First-principles data

1. C3H11MnNO8P2 in P-1: r²SCAN+U+rVV10 n-type DOS effective mass 1.0 m_0, effective DOS Nc (T = 300 K) 2.7e+19 cm⁻³, energy of the next same-spin conduction band above the lowest conduction band 0.44 eV, m*_DOS,h 14 m_0, effective DOS Nv (T = 300 K) 1.3e+21 cm⁻³, valence-band separation Ev1 − Ev2 within the VBM spin channel 0.06 eV
2. Li2CrP2O7 in P2_1: r²SCAN+U n-type DOS effective mass 4.5 m_0, effective DOS Nc (T = 300 K) 2.4e+20 cm⁻³, energy of the next same-spin conduction band above the lowest conduction band 0.10 eV, energy separation to the opposite-spin conduction band minimum 0.75 eV, valence-band hole effective mass 10 m_0, m*_DOS,h 7.0 m_0
3. titanium nitride fluoride in P4/nmm: r2SCAN n-type DOS effective mass 1.3 m_0, effective DOS Nc (T = 300 K) 3.8e+19 cm⁻³, splitting between the lowest and second-lowest conduction bands 2.28 eV, valence-band hole effective mass 0.59 m_0, m*_DOS,h 3.7 m_0, effective DOS Nv (T = 300 K) 1.8e+20 cm⁻³
4. Ca3SeO6 in R-3: r2SCAN n-type DOS effective mass 0.79 m_0, effective DOS Nc (T = 300 K) 1.8e+19 cm⁻³, splitting between the lowest and second-lowest conduction bands 0.49 eV, valence-band hole effective mass 4.4 m_0, m*_DOS,h 10 m_0, effective DOS Nv (T = 300 K) 8.2e+20 cm⁻³
5. iron(III) hydrogen pyrophosphate in P2_1/c: r²SCAN+U n-type DOS effective mass 20 m_0, effective DOS Nc (T = 300 K) 2.3e+21 cm⁻³, energy of the next same-spin conduction band above the lowest conduction band 0.00 eV, valence-band hole effective mass 5.5 m_0, m*_DOS,h 4.5 m_0, effective DOS Nv (T = 300 K) 2.4e+20 cm⁻³
6. Na4Ca2TiP4 in Cc: r2SCAN n-type DOS effective mass 0.85 m_0, effective DOS Nc (T = 300 K) 2e+19 cm⁻³, splitting between the lowest and second-lowest conduction bands 0.30 eV, valence-band hole effective mass 2.7 m_0, m*_DOS,h 4.9 m_0, effective DOS Nv (T = 300 K) 2.7e+20 cm⁻³
7. Mg9Ge5 in R-3: r2SCAN n-type DOS effective mass 0.49 m_0, effective DOS Nc (T = 300 K) 8.6e+18 cm⁻³, splitting between the lowest and second-lowest conduction bands 0.11 eV, valence-band hole effective mass 0.23 m_0, m*_DOS,h 0.44 m_0, effective DOS Nv (T = 300 K) 7.3e+18 cm⁻³
8. Na3Tl3PbCl8 in R-3m: r²SCAN+rVV10 n-type DOS effective mass 0.59 m_0, effective DOS Nc (T = 300 K) 1.1e+19 cm⁻³, splitting between the lowest and second-lowest conduction bands 0.68 eV, valence-band hole effective mass 2.7 m_0, m*_DOS,h 5.2 m_0, effective DOS Nv (T = 300 K) 3e+20 cm⁻³
9. CuSbOS in Pbcm: r2SCAN n-type DOS effective mass 0.82 m_0, effective DOS Nc (T = 300 K) 1.8e+19 cm⁻³, splitting between the lowest and second-lowest conduction bands 0.23 eV, valence-band hole effective mass 2.7 m_0, m*_DOS,h 4.0 m_0, effective DOS Nv (T = 300 K) 2e+20 cm⁻³
10. CsTe4 in P2_1/c: r²SCAN+rVV10 n-type DOS effective mass 1.3 m_0, effective DOS Nc (T = 300 K) 3.7e+19 cm⁻³, splitting between the lowest and second-lowest conduction bands 0.01 eV, valence-band hole effective mass 0.31 m_0, m*_DOS,h 0.51 m_0, effective DOS Nv (T = 300 K) 9.2e+18 cm⁻³
11. ReO2 in Pbcn: r2SCAN n-type DOS effective mass 1.4 m_0, effective DOS Nc (T = 300 K) 3.9e+19 cm⁻³, energy of the next same-spin conduction band above the lowest conduction band 0.88 eV, valence-band hole effective mass 1.1 m_0, m*_DOS,h 4.5 m_0, effective DOS Nv (T = 300 K) 2.4e+20 cm⁻³
12. Na3Co(CO3)2Cl in Fd-3: r²SCAN+U n-type DOS effective mass 3.6 m_0, effective DOS Nc (T = 300 K) 1.7e+20 cm⁻³, energy of the next same-spin conduction band above the lowest conduction band 0.03 eV, energy separation to the opposite-spin conduction band minimum 0.94 eV, valence-band hole effective mass 18 m_0, m*_DOS,h 11 m_0
13. NaPdGaO4 in Imma: r2SCAN n-type DOS effective mass 0.81 m_0, effective DOS Nc (T = 300 K) 1.8e+19 cm⁻³, splitting between the lowest and second-lowest conduction bands 0.39 eV, valence-band hole effective mass 3.1 m_0, m*_DOS,h 3.2 m_0, effective DOS Nv (T = 300 K) 1.5e+20 cm⁻³
14. GeSi2As4 in I-42m: r2SCAN n-type DOS effective mass 0.29 m_0, effective DOS Nc (T = 300 K) 3.8e+18 cm⁻³, splitting between the lowest and second-lowest conduction bands 0.25 eV, valence-band hole effective mass 0.26 m_0, m*_DOS,h 0.95 m_0, effective DOS Nv (T = 300 K) 2.3e+19 cm⁻³
15. MgTi2O2(PO4)2 in P2_1/c: r2SCAN n-type DOS effective mass 5.7 m_0, effective DOS Nc (T = 300 K) 3.4e+20 cm⁻³, splitting between the lowest and second-lowest conduction bands 0.00 eV, valence-band hole effective mass 3.6 m_0, m*_DOS,h 6.1 m_0, effective DOS Nv (T = 300 K) 3.8e+20 cm⁻³
16. Pb2MgNpO8 in Cmmm: r2SCAN n-type DOS effective mass 3.2 m_0, effective DOS Nc (T = 300 K) 1.5e+20 cm⁻³, energy of the next same-spin conduction band above the lowest conduction band 0.01 eV, m*_DOS,h 26 m_0, effective DOS Nv (T = 300 K) 3.4e+21 cm⁻³, valence-band separation Ev1 − Ev2 within the VBM spin channel 0.50 eV
17. K2TlRhF6 in Fm-3m: r2SCAN n-type DOS effective mass 11 m_0, effective DOS Nc (T = 300 K) 9e+20 cm⁻³, splitting between the lowest and second-lowest conduction bands 0.00 eV, valence-band hole effective mass 22 m_0, m*_DOS,h 36 m_0, effective DOS Nv (T = 300 K) 5.4e+21 cm⁻³
18. titanium(IV) sulfate in R3: r2SCAN n-type DOS effective mass 11 m_0, effective DOS Nc (T = 300 K) 8.5e+20 cm⁻³, splitting between the lowest and second-lowest conduction bands 0.00 eV, valence-band hole effective mass 22 m_0, m*_DOS,h 25 m_0, effective DOS Nv (T = 300 K) 3.1e+21 cm⁻³
19. BaCaAs2 in P-6m2: r²SCAN+rVV10 n-type DOS effective mass 0.37 m_0, effective DOS Nc (T = 300 K) 5.7e+18 cm⁻³, splitting between the lowest and second-lowest conduction bands 2.30 eV, valence-band hole effective mass 0.75 m_0, m*_DOS,h 1.1 m_0, effective DOS Nv (T = 300 K) 3e+19 cm⁻³
20. sodalite-type Mg4P6N12S: r2SCAN n-type DOS effective mass 0.49 m_0, effective DOS Nc (T = 300 K) 8.6e+18 cm⁻³, splitting between the lowest and second-lowest conduction bands 0.53 eV, valence-band hole effective mass 6.0 m_0, m*_DOS,h 17 m_0, effective DOS Nv (T = 300 K) 1.7e+21 cm⁻³
21. Ag2F3 in C2/c: r2SCAN n-type DOS effective mass 5.8 m_0, effective DOS Nc (T = 300 K) 3.5e+20 cm⁻³, energy of the next same-spin conduction band above the lowest conduction band 0.00 eV, valence-band hole effective mass 3.3 m_0, m*_DOS,h 3.4 m_0, effective DOS Nv (T = 300 K) 1.6e+20 cm⁻³
22. orthorhombic gadolinium fluoride: r2SCAN n-type DOS effective mass 47 m_0, effective DOS Nc (T = 300 K) 8e+21 cm⁻³, energy of the next same-spin conduction band above the lowest conduction band 0.00 eV, energy separation to the opposite-spin conduction band minimum 2.06 eV, valence-band hole effective mass 15 m_0, m*_DOS,h 14 m_0
23. LaNd3Al4O12 in R32: r2SCAN n-type DOS effective mass 1.3 m_0, effective DOS Nc (T = 300 K) 3.9e+19 cm⁻³, splitting between the lowest and second-lowest conduction bands 0.00 eV, valence-band hole effective mass 1.9 m_0, m*_DOS,h 5.5 m_0, effective DOS Nv (T = 300 K) 3.2e+20 cm⁻³
24. Be2Si2As3P in C2: r2SCAN n-type DOS effective mass 0.55 m_0, effective DOS Nc (T = 300 K) 1e+19 cm⁻³, splitting between the lowest and second-lowest conduction bands 0.12 eV, valence-band hole effective mass 0.37 m_0, m*_DOS,h 0.92 m_0, effective DOS Nv (T = 300 K) 2.2e+19 cm⁻³